How well do first-principles methods describe SrPuO4 (R-3m)?

Density
- calculated, PBEsol: 8.268 g/cm³
- lab: 7.72 g/cm³ (rhombohedral)